DFT results

Formula & Symmetry & Method & Result \\
\hline
Co2AlRu3Cu2 & I4mm, no. 107 & PBEsol & density of states within about 0.4 eV of the Fermi energy 1.079 states/eV per atom; spin polarisation near the Fermi level -10.98 %; highest phonon frequency at q = 0 for the cell used in the calculation 327.9 1/cm; largest atomic spin magnetic moment 0.903 μ_B \\
Nb8TeSe3 & I4mm, no. 107 & HISS & density of states within about 0.4 eV of the Fermi energy 0.458 states/eV per atom \\
Y4Co4Si3Ge & I4mm, no. 107 & r2SCAN & density of states within about 0.4 eV of the Fermi energy 0.694 states/eV per atom; highest phonon frequency at q = 0 for the cell used in the calculation 372.4 1/cm \\
Sr3Hf2TiPt6 & Cmmm, no. 65 & OFR2 & density of states within about 0.4 eV of the Fermi energy 0.576 states/eV per atom; ΔE_mix vs. P4/mmm SrHfPt2 and P4/mmm SrTiPt2 3.543 meV/atom \\
MoV2 & I41/amd, no. 141 & HSE06 & density of states within about 0.4 eV of the Fermi energy 0.451 states/eV per atom; highest phonon frequency at q = 0 for the cell used in the calculation 455.4 1/cm \\
Zr2TaRu6In3 & Cmmm, no. 65 & HSE06 & density of states within about 0.4 eV of the Fermi energy 0.306 states/eV per atom; VRH shear modulus G 104.7 GPa; Young's modulus (Voigt–Reuss–Hill average) 268.2 GPa; highest phonon frequency at q = 0 for the cell used in the calculation 245.2 1/cm; isotropic Poisson ratio (VRH) 0.281; polycrystalline P-wave velocity 5.565 km/s \\
FeCoSn2Si2 & C2, no. 5 & WC & density of states within about 0.4 eV of the Fermi energy 0.716 states/eV per atom \\
scandium(III) telluride & C2/c, no. 15 & PBEsol & density of states within about 0.4 eV of the Fermi energy 0.146 states/eV per atom; highest phonon frequency at q = 0 for the cell used in the calculation 253.6 1/cm \\
Ta6Mn4CoPd & I4/mmm, no. 139 & BLYP & density of states within about 0.4 eV of the Fermi energy 0.772 states/eV per atom; spin polarisation near the Fermi level 3.35 %; largest atomic spin magnetic moment 1.194 μ_B \\
Au4Al2Sn3BiSb2 & I-42m, no. 121 & HSE06 & density of states within about 0.4 eV of the Fermi energy 0.339 states/eV per atom \\
VNi & P4/nmm & PBEsol & density of states within about 0.4 eV of the Fermi energy 0.948 states/eV per atom; highest phonon frequency at q = 0 for the cell used in the calculation 317.2 1/cm \\
Sc2FeRu & P4/mmm, no. 123 & WC & density of states within about 0.4 eV of the Fermi energy 1.171 states/eV per atom; spin polarisation near the Fermi level -53.88 %; largest atomic spin magnetic moment 1.283 μ_B \\
Sn5HgSe6 & C2/m, no. 12 & SCAN+rVV10 & density of states within about 0.4 eV of the Fermi energy 0.277 states/eV per atom \\
Nb3WMo6 & Amm2, no. 38 & r2SCAN & density of states within about 0.4 eV of the Fermi energy 0.457 states/eV per atom; highest phonon frequency at q = 0 for the cell used in the calculation 265.8 1/cm \\
La2CuAuZn4Sn2 & Amm2, no. 38 & r2SCAN+D3(BJ) & density of states within about 0.4 eV of the Fermi energy 0.381 states/eV per atom \\
V3Mo2 & Fmmm & optB88-vdW & density of states within about 0.4 eV of the Fermi energy 1.057 states/eV per atom \\